Computed values

PBEsol gives Zn substituting for In (site 3 of 3) in In7GaAs8 (space group I-4m2) (1 in 14) a substitutional energy of 0.46 eV. PBEsol gives Sb replacing Ge (SbGe) in InGeO3 (space group P-31m, No. 162) (1 in every 6 substituted) (remark: doubtful: two programs disagree under PBEsol) a substitutional energy of 2.12 eV. SevenNet-l3i5 (machine-learned potential) predicts that Ga replacing Zn (GaZn) in CaRhZn (space group C2/m, No. 12) (1 in every 12 substituted) has a substitutional energy of -0.49 eV. PBEsol gives N replacing C (NC) (next to 1 Si and 3 W) in NbWSi2C4 (space group P3m1, No. 156) (1 in every 16 substituted) a substitutional energy of -1.75 eV. HSE06 predicts that Au replacing Zn (AuZn) in CaPtZnAl2 (space group I4mm, No. 107) (1 in every 9 substituted) has a substitutional energy of -0.88 eV. r2SCAN gives Sn replacing Al (SnAl) in Heusler TiCu2Al (1 in every 8 substituted) a substitutional energy of 0.99 eV. SOGGA predicts that Sb replacing Te (SbTe) (next to 3 Cd and 1 Zn) in CdZn4Se2Te3 (space group Cm, No. 8) (1 in every 9 substituted) (remark: doubtful: it includes the strain energy of another functional's geometry) has a substitutional energy of 1.29 eV. MACE-MPA-0 (machine-learned potential) predicts that Zn replacing Mo (ZnMo) in molybdenum mononitride (space group P3m1, No. 156) (1 in every 18 substituted) has a substitutional energy of 1.55 eV. MACE-MPA-0 (machine-learned potential) predicts that O replacing N (ON) (site 1 of 5) in Hf3TiN4 (space group C2/m, No. 12) (1 in every 24 substituted) has a substitutional energy of -1.38 eV. OFR2 predicts that Ir replacing Rh (IrRh) in RhZn7 (space group Fm-3m, No. 225) (1 in every 4 substituted) (remark: doubtful: it includes the strain energy of another functional's geometry) has a substitutional energy of 0.45 eV. PBEsol predicts that Au replacing Pd (AuPd) in Y2PdGa (space group P21/m, No. 11) (1 in every 8 substituted) has a substitutional energy of 0.00 eV. HSE06 gives Pd replacing Cu (PdCu) (6-fold site) in CuFeSb (space group R-3m, No. 166) (1 in every 8 substituted) (remark: doubtful: it includes the strain energy of another functional's geometry) a substitutional energy of -0.78 eV. r2SCAN+SOC predicts that Ti substituting for Ta in Ta2Nb3Ru5 (space group P2/m) (1 in 6) (remark: doubtful: it includes the strain energy of another functional's geometry) has a substitutional energy of -0.55 eV. r2SCAN predicts that As replacing Te (AsTe) (site 2 of 2) in Pt3Se4Te2 (space group R3, No. 146) (1 in every 8 substituted) (remark: doubtful: it includes the strain energy of another functional's geometry) has a substitutional energy of 0.12 eV. r2SCAN predicts that N substituting for S in vysotskite (PdS) (space group P42/m) (1 in 16) (remark: doubtful) has a substitutional energy of 3.56 eV. SOGGA11 gives Pb substituting for Ag (5-fold site) in Ag2Cr2O7 (space group P-1) (1 in 8) (remark: doubtful: it includes the strain energy of another functional's geometry) a substitutional energy of -1.39 eV. r2SCAN predicts that Y replacing Lu (YLu) in LuCo3B2 (space group P6/mmm, No. 191) (1 in every 6 substituted) has a substitutional energy of 0.29 eV. r2SCAN predicts that Bi replacing Te (BiTe) (site 4 of 4) in Ge7S2SeTe4 (space group Cm, No. 8) (1 in every 12 substituted) (remark: doubtful: it relaxed to a cell whose proportions differ from the given one's by over 8%) has a substitutional energy of 1.43 eV. LDA gives Au replacing Pt (AuPt) in Ca2PtSi (space group R3m, No. 160) (1 in every 7 substituted) (remark: doubtful: it includes the strain energy of another functional's geometry) a substitutional energy of 0.93 eV. r2SCAN gives Sn replacing As (SnAs) in LaAuAs (space group P63/mmc, No. 194) (1 in every 8 substituted) a substitutional energy of 0.65 eV. HSE06 predicts that Fe replacing Ru (FeRu) in L21 NbRu2Al (1 in every 16 substituted) has a substitutional energy of 2.04 eV. PBEsol gives Pb replacing Al (PbAl) (site 3 of 4) in Al4Hf2ZrC6 (space group R3m, No. 160) (1 in every 16 substituted) a substitutional energy of 3.66 eV. r2SCAN gives Mn replacing Ni (MnNi) in PtNiCuAl (space group Pmmm, No. 47) (1 in every 8 substituted) a substitutional energy of 0.15 eV. r2SCAN predicts that Ru replacing Co (RuCo) in Hf2MnCo3 (space group R-3m, No. 166) (1 in every 12 substituted) has a substitutional energy of -0.27 eV. r2SCAN+rVV10 predicts that Pb replacing Al (PbAl) in ScInAl2N4 (space group C2/m, No. 12) (1 in every 8 substituted) (remark: doubtful: it includes the strain energy of another functional's geometry) has a substitutional energy of 7.18 eV. r2SCAN+rVV10 gives Br replacing Te (BrTe) (next to 3 Sc) in Sc2GeSb2Te7 (space group P-3m1, No. 164) (1 in every 21 substituted) a substitutional energy of -0.50 eV. HSE06 predicts that In replacing Si (InSi) in B2 iron monosilicide (1 in every 16 substituted) has a substitutional energy of 3.09 eV. vdW-DF-C09 gives Se replacing Te (SeTe) in Cd3ZnS3Te (space group R3m, No. 160) (1 in every 4 substituted) (remark: doubtful: it includes the strain energy of another functional's geometry) a substitutional energy of -0.81 eV. vdW-DF2 predicts that Na substituting for Zn in LiNbO3-type ZnTiO3 (space group R3c) (1 in 8) (remark: doubtful: it includes the strain energy of another functional's geometry) has a substitutional energy of 0.53 eV. MACE-MPA-0 (machine-learned potential) gives Cl substituting for C (next to 3 Cr and 3 Ti) in TiCr3C2Si2 (space group P3m1) (1 in 8) a substitutional energy of 2.26 eV. r2SCAN+D4 gives In replacing As (InAs) in cadmium diarsenide (space group I4122, No. 98) (1 in every 16 substituted) (remark: doubtful: it includes the strain energy of another functional's geometry) a substitutional energy of 1.69 eV. SevenNet-0 (machine-learned potential) gives Te replacing I (TeI) (site 2 of 2) in Na5BrI4 (space group I4/mmm, No. 139) (1 in every 12 substituted) a substitutional energy of 1.75 eV.